Calculated properties

With DFT (PBEsol), we obtain for CdSn2Se2Te (P3m1) (+1.5% biaxial strain in the (0001) plane) (remark: without LO-TO splitting) a top optical phonon of 144 cm-1.
With DFT (PBEsol), we obtain for AlSc2In (Pmmm) (on the lattice of MgSc2In) (remark: without LO-TO splitting) a top optical phonon of 226 cm-1.
With MACE-MPA-0 (machine-learned potential), we obtain for Y2Se2Te (P-3m1, #164) (same cell size and shape as Y2S2Te) (remark: without LO-TO splitting) a top optical phonon of 207 cm-1.
With PET-OMAD-S (machine-learned potential), we obtain for LaAgPt2Zn2 (Cccm, #66) (remark: without LO-TO splitting) a top optical phonon of 262 cm-1.
With PET-OMat-S (machine-learned potential), we obtain for Mg2HgO3 (Cmcm, #63) (remark: without LO-TO splitting) a top optical phonon of 519 cm-1.
With DFT (LDA), we obtain for In2Al2SbAs3 (P-4m2, #115) (under uniaxial strain of -0.75% in the [001] direction) (remark: without LO-TO splitting) a top optical phonon of 353 cm-1.
Calculations on SrAl4O7 (C2/c, #15) (under uniaxial strain of +1% in the [010] direction) with DFT (r2SCAN) (remark: without LO-TO splitting) yield a top optical phonon of 955 cm-1.
With SevenNet-0 (machine-learned potential), we obtain for Cs3SO4H (P-43m) (on the lattice of Cs3SO4F) (remark: without LO-TO splitting) a top optical phonon of 971 cm-1.